DFT results

InGaZnO4 in the amorphous phase, In atom (bonded to 5 O; to 6 O without the defect; 2.19 Å from the defect) at an O vacancy (charge 0; the missing O was bonded to 2 In and 1 Zn; nearest metals Zn at 1.7 Å, In at 1.8 Å, In at 2.2 Å, Zn at 2.7 Å and Zn at 3.1 Å) | LAK on r2SCAN geometries (remark: such values missed their lab check, which had only other elements; a learned potential made the glass) | C_Q (e²qQ/h) of ¹¹⁵In -216 MHz